| compound | case | functional | remark | result |
|---|---|---|---|---|
| indium zinc oxide (amorphous, 1 In per 2 Zn) | O atom (bonded to 3 In and 1 Zn; 2.42 Å from the defect) at an O vacancy (charge 0; the missing O was bonded to 2 In and 2 Zn; nearest metals In at 1.5 Å, Zn at 1.9 Å, In at 2.6 Å, Zn at 3.0 Å and Zn at 3.0 Å) | LAK on r2SCAN geometries | such values missed their lab check; a learned potential made the glass; the sign means little, as η is near 1 | ¹⁷O C_Q 2.38 MHz |
| gallium zinc oxide (amorphous, 2 Ga per 1 Zn) | O atom (bonded to 2 Ga and 2 Zn; 2.98 Å from the defect) at an O vacancy holding one H (charge -1; as H on metal; the missing O was bonded to 3 Ga; nearest metals Ga at 1.8 Å, Ga at 2.4 Å, Ga at 2.5 Å, Ga at 2.6 Å and Zn at 3.0 Å) | HSE06 on r2SCAN geometries | such values missed their lab check; a learned potential made the glass; metals trap two of the electrons, and in HSE06 such forms are almost never as stable as charge +1 | ¹⁷O C_Q -3.47 MHz |
| amorphous 2:2:1 indium-gallium-zinc oxide | O atom (bonded to 3 In and 1 Ga at 1.93 to 2.29 Å), defect-free, quenched sample 1 | LAK on r2SCAN geometries | such values missed their lab check; a learned potential made the glass | ¹⁷O C_Q 2.97 MHz |
| amorphous InGaZnO4 with a low mass density of 5.24 g cm⁻³ | O atom (bonded to 1 Ga and 2 Zn at 1.85 to 1.99 Å), defect-free, quenched sample 3 | DFT (r2SCAN) | such values missed their lab check; a learned potential made the glass | ¹⁷O C_Q 5.04 MHz; electric-field-gradient (EFG) asymmetry η 0.69 |
| gallium zinc oxide (amorphous, 1 Ga per 2 Zn) | O atom (bonded to 1 Ga and 2 Zn at 1.79 to 1.97 Å), defect-free, quenched sample 2 | r2SCAN with semicore states | such values missed their lab check; a learned potential made the glass | ¹⁷O C_Q 4.09 MHz |
| amorphous 3:2:1 indium-gallium-zinc oxide | O atom (bonded to 1 In, 1 Ga and 1 Zn; 3.90 Å from the defect) at an O vacancy holding one H (charge +1; as H on metal; the missing O was bonded to 2 In and 2 Ga; nearest metals Ga at 2.1 Å, In at 2.2 Å, In at 2.2 Å, Ga at 2.4 Å and In at 3.5 Å) | HSE06 on r2SCAN geometries | such values missed their lab check; a learned potential made the glass; the sign means little, as η is near 1 | ¹⁷O C_Q 4.37 MHz |
| amorphous In-Ga oxide (In:Ga = 1:1) | O atom (bonded to 3 Ga; 2.83 Å from the defect) at an O vacancy holding one H (charge -1; as H on metal; the missing O was bonded to 2 In and 1 Ga; nearest metals Ga at 1.7 Å, In at 2.3 Å, In at 2.4 Å, Ga at 3.1 Å and In at 3.2 Å) | LAK on r2SCAN geometries | such values missed their lab check; a learned potential made the glass; metals trap two of the electrons, and in HSE06 such forms are almost never as stable as charge +1 | ¹⁷O C_Q 5.05 MHz |
| In2O3 in the amorphous phase | O atom (bonded to 3 In; 3.05 Å from the defect) at interstitial H (charge -1; as a hydroxyl; nearest metals In at 2.7 Å, In at 2.8 Å, In at 2.9 Å, In at 3.0 Å and In at 3.1 Å) | LAK on r2SCAN geometries | such values missed their lab check; a learned potential made the glass; it may ionize in a larger cell; metals trap two of the electrons, and in HSE06 such forms are almost never as stable as charge +1 | ¹⁷O C_Q 5.22 MHz |